{"formula": "monoclinic LaSc3As4Se4", "sg": "#6", "case": "+0.75% biaxial strain in the (010) plane", "xc": "LDA", "calculated band gap E_g [eV]": 0.00}